First-principles data

Q: What does transition-state theory on optB88-vdW//r2SCAN+rVV10 give for the reaction HfCl4 → HfCl3* + Cl* at a full inhibitor layer of p-toluidine (bound by toluidine → C7H8N* + ½ H2; 1.9 per nm²) on bare Ru(0001) (1.57 nm² cell, gas at 10 Pa) (remark: not checked against measurements; an unconfirmed saddle; the inhibitors move aside, over an unknown barrier; the top may be a constrained point on the way into the layer; with estimated vibrations)?
A: The base-10 logarithm of the unimolecular rate constant from the adsorbed state in s⁻¹ at 250 °C is 10.3, the log10 of the back-reaction rate constant in s⁻¹ at 250 °C is 6.9 and the log10 of forward reaction events per site per second at 250 °C, disregarding the reverse reaction is 4.1.

Q: What does rev-vdW-DF2//r2SCAN+rVV10 give for the reaction O-[C3H9Si]* + ZrCl4 → O-ZrCl3* + [C3H9Si]Cl at a full inhibitor layer of (dimethylamino)trimethylsilane (bound by SiMe3(NMe2) + H* → SiC3H9* + C2H7N; 2.5 per nm²) on a-HfO₂ slab with 6.7 surface OH per nm² (cell footprint 1.19 nm²) (remark: not checked against measurements; one patch of a glass that a learned potential made)?
A: The apparent barrier (transition state vs. separated reactants) is 0.25 eV, the activation barrier from the adsorbed state is 1.03 eV, the energy change of reaction from isolated reactants to adsorbed products is -1.05 eV and the net reaction energy with reactants and products at infinite separation is -0.81 eV.

Q: What does rev-vdW-DF2//r2SCAN+rVV10 give for the reaction Mo(cht)(CO)3 → Mo(cht)(CO)2* + CO* (Mo(cht)(CO)3 = tricarbonyl(cycloheptatriene)molybdenum) at a full inhibitor layer of butanethiol (bound by BuSH → C4H9S* + ½ H2; 6.1 per nm²) on bare W(110) slab (cell footprint 1.48 nm²) (remark: not checked against measurements; from a constrained structure, not a true saddle; the inhibitors move aside, over an unknown barrier)?
A: The apparent barrier (transition state vs. separated reactants) is 7.97 eV and the transition-state energy difference between the inhibited and uninhibited surfaces (inhibited − uninhibited, each at its best site) is 13.19 eV.

Task: estimate the transition-state theory on optB88-vdW//r2SCAN+rVV10 result for tricarbonyl(1,3-cyclohexadiene)ruthenium adsorbed on a full inhibitor layer of aniline (bound by aniline → C6H6N* + ½ H2; 4.5 per nm²), less one molecule per cell, on bare TiN(100) (1.78 nm² cell) (remark: not checked against measurements; with estimated vibrations).
Answer: log10 of the molecular desorption rate constant in s⁻¹ at 150 °C 10.3, log10 of the molecular desorption rate constant in s⁻¹ at 250 °C 11.8 and log10 of the molecular desorption rate constant in s⁻¹ at 350 °C 12.8

Q: What does HSE06-D3(BJ)//r2SCAN+rVV10 give for the reaction O-H* + Cu(dmap)2 → O-Cu(dmap)* + Hdmap (Cu(dmap)2 = bis(1-dimethylamino-2-propoxo)copper) at a full inhibitor layer of (dimethylamino)trimethylsilane (bound by SiMe3(NMe2) + H* → SiC3H9* + C2H7N; 0.7 per nm²) on methylated amorphous SiO₂ with 2.8 Si-CH₃/nm² and 1.4 OH/nm² (model of SiOCH) (cell footprint 1.45 nm²) (remark: not checked against measurements; one patch of a glass that a learned potential made; the slab may have a lower form)?
A: The apparent barrier (transition state vs. separated reactants) is -0.38 eV, the activation barrier from the adsorbed state is 0.61 eV, the transition-state energy difference between the inhibited and uninhibited surfaces (inhibited − uninhibited, each at its best site) is 0.71 eV, the energy change of reaction from isolated reactants to adsorbed products is -0.63 eV and the net reaction energy with reactants and products at infinite separation is 0.46 eV.

Task: estimate the rev-vdW-DF2//r2SCAN+rVV10 result for triisobutylaluminium adsorbed on bare Cu(111) slab (cell footprint 1.48 nm²) (remark: this method missed its lab check on desorption).
Answer: E_ads of the molecule (negative = bound) -1.35 eV